1. Ba5Sr2(11-20) surface (R-3m, no. 166), 3.4-Å-thick slab: r2SCAN+D4 density of states within about 0.2 eV of the Fermi level 2.546 states/eV per atom
2. Ta5W4Zn(101) surface (P4/mmm, no. 123), 9.5-Å-thick slab: r2SCAN surface energy 3.4 J/m²
3. Co2Al5 (P6_3/mmc, no. 194), substitutional tin impurity at the cobalt site (Sn_Co) (12-fold site), substituted fraction x = 1/8: AM05 (remark: doubtful: it includes the strain energy of another functional's geometry) substitution energy 4.1 eV
4. YRuP (P-62m, no. 189), substitutional nickel impurity at the ruthenium site (Ni_Ru), substituted fraction x = 1/9: LDA (remark: doubtful: it includes the strain energy of another functional's geometry) substitution energy 0.4 eV
5. MgLa3Al2 (P4/mmm, no. 123): HSE06 computed band gap 0.0 eV
6. MgZrN2 (I41/amd): HSE06 formation energy -1.5 eV per atom
7. cubic ZrV2O7 (Pa-3, no. 205), substitutional bismuth impurity at the zirconium site (Bi_Zr), substituted fraction x = 1/4: HSE06 computed widest gap near the Fermi level 1.864 eV, computed gap between filled and empty levels 0.808 eV, net spin moment of the cell 1 μB, largest spin moment on one atom 0.243 μB; vs expt.: undoped ZrV2O7 (Pa-3): optical gap 2.05 eV (ceramic, 298 K, UV-vis absorption)
8. SnGe2Si3C2 (Pm, no. 6): r2SCAN density of states within about 0.4 eV of the Fermi level 0.217 states/eV per atom
9. HfZrSn(10-10) surface (P-62m, no. 189), 13.3-Å-thick slab: PET-OMat-S (machine-learned potential) surface energy 1.7 J/m²
10. TiTaO4 (Cmm2), Sn substituting for Ti (site 2 of 3), 1 in 6: r2SCAN lattice constant a 6.656 Å, lattice constant b 6.750 Å, lattice constant c 9.273 Å, mean distance from the doped site to its 6 nearest neighbours 2.227 Å, change in volume per atom 2.606 %
11. VRuNiGa(100) surface (I-4m2, no. 119), 7.6-Å-thick slab: r2SCAN+rVV10 density of states within about 0.2 eV of the Fermi level 0.724 states/eV per atom
12. Nb3Al2C (P4_132, no. 213): PET-OMAD-S (machine-learned potential) formation energy -0.5 eV per atom
13. Sr3CaFe4O12 (P4/mmm, no. 123), neutral vacant strontium site (Va_Sr) (site 2 of 3), supercell of 40 atoms: r2SCAN mean outward shift of the defect site's first shell of neighbours 0.053 Å, largest shift of a host atom 0.056 Å
14. HfTe4 (P4/mcc, no. 124): r2SCAN+SOC density of states within about 0.4 eV of the Fermi level 0.213 states/eV per atom
15. Y6IrO12 (R-3, no. 148): PBEsol+SOC (remark: doubtful) largest spin moment on one atom 1.294 μB, largest orbital moment on one atom, in size 0.122 μB
16. Mg2Rh2Si(100) surface (P4/mbm, no. 127), 9.1-Å-thick slab: PBEsol work function 3.8 eV
17. Hf3ZrSe4H8 (R3m, no. 160): r2SCAN0 (remark: doubtful: it includes the strain energy of another functional's geometry) energy of mixing from HfSeH2 and ZrSeH2 in the R3m structure -0.340 meV/atom
18. Ti4NbGe3(100) surface (I4/mcm, no. 140), 10.0-Å-thick slab: r2SCAN density of states within about 0.2 eV of the Fermi level 0.921 states/eV per atom
19. Zr2MoSi6(001) surface (C222, no. 21), 6.7-Å-thick slab: PBEsol surface energy 1.9 J/m²
20. LaIrSiN (P4/nmm, no. 129), substitutional antimony impurity at the iridium site (Sb_Ir), substituted fraction x = 1/8: PBEsol density of states within about 0.4 eV of the Fermi level 0.334 states/eV per atom
21. BaAu2GaAl (I-4m2): r2SCAN+D3(BJ)-ATM+SOC formation energy -0.6 eV per atom
22. MgHgTe2 (P3m1, no. 156), substitutional silver impurity at the magnesium site (Ag_Mg), substituted fraction x = 1/9: r2SCAN computed widest gap near the Fermi level 0.575 eV, computed gap between filled and empty levels 0.000 eV
23. Fe4AlSi3 (P4/mmm, no. 123), neutral vacant aluminum site (Va_Al), relative to the pure elements, supercell of 32 atoms: PBEsol formation energy 2.8 eV
24. Ba2Zn, slab cut parallel to the (110) plane, roughly 12 angstroms thick: LDA work function 2.7 eV
25. Cd7S2Te5 (R3m), neutral Te vacancy (site 4 of 5), 42-atom cell: HISS computed widest gap near the Fermi level 1.196 eV, computed gap between filled and empty levels 1.196 eV
26. La3IrIn3Sn2 (P-62m, no. 189): PBEsol formation energy -0.7 eV per atom
27. SrAuBi (P63/mmc), As substituting for Bi, 1 in 8: r2SCAN lattice constant a 4.809 Å, lattice constant c 8.809 Å, mean distance from the doped site to its 3 nearest neighbours 2.583 Å, change in volume per atom -2.100 %
28. BaBe2N2 (I4/mcm), (101) surface, 9.3 Å film: PBEsol+D3 ionization energy 3.2 eV
29. Rh3Pt7, slab cut parallel to the (100) plane, around 14 Å thick, {110} surface in the parent cubic setting: PBEsol work function 5.0 eV
30. Nb2Al (I4/mcm, no. 140): r2SCAN lattice constant a 6.336 Å, lattice constant c 5.196 Å
31. HfTi4C2N3 (C2/m, no. 12), neutral vacant nitrogen site (Va_N) (next to 1 Hf and 5 Ti), supercell of 30 atoms: HSE06 density of states within about 0.4 eV of the Fermi level 0.257 states/eV per atom
32. La4SbN2 (P2_1/m, no. 11), neutral vacant antimony site (Va_Sb), relative to the pure elements, supercell of 28 atoms: TM (remark: doubtful: it includes the strain energy of another functional's geometry) formation energy 3.6 eV